At the r2SCAN level, CuNa2O4Ta (P2/c, no. 13) shows a bulk modulus of 59 GPa.
At the HSE06 level, InLiO4Sn (Imma, no. 74) shows a calculated least direct gap of 3.95 eV, a density of 5.69 g/cm³ and an energy above competing phases of 18 meV/atom.
In the lab, Mn2P (P-62m) shows a density of 6.333 g/cm³ (X-ray). According to r2SCAN, hexagonal Mn2P has a density of 6.27 g/cm³, an energy above competing phases of 13 meV/atom, a cohesive energy of 3.82 eV/atom and a states at Fermi level of 0.48 per eV per atom.
According to BEEF-vdW, Li2O4SiSr (P3_121, no. 152) has a density of 3.43 g/cm³.
At the r2SCAN+rVV10 level, AgGaSiSe4 (I-4) shows a magnetic moment of 0.0 μB/atom.
As measured, Cu3Sn (ε) has a formation enthalpy of -30 kJ/mol, or -0.0777 eV/atom. According to r2SCAN, Cu3Sn (Pnma) has a formation energy of 0.1 eV/atom.
At the r2SCAN with the coupling to phonons level, H3Li2Pd (Immm, no. 71) shows a Sommerfeld coefficient γ in r2SCAN of 3.03 mJ/(mol K²).
According to r2SCAN, Li10SrGe6O18 (P1) has a density of 3.67 g/cm³ and a cohesive energy of 4.74 eV/atom.
According to r2SCAN, LaIrS3 (Cmcm) has a formation energy of -1.4 eV/atom.
Experiment gives Ga2Se3 (phase not stated) an electronic permittivity of 8.9. At the r2SCAN+rVV10 with independent particles and r2SCAN+rVV10's gap level, β-Ga2Se3 (Cc) shows an electronic permittivity by independent particles of 7.65 and a spread of the onset of absorption between polarisations of 0.53 eV.
According to r2SCAN, HPTc2 (P6_3/mmc, no. 194) has a volume of 11 Å³/atom.
At the HSE06 level, ClIn (Cmcm, no. 63) shows a calculated least direct gap of 1.76 eV.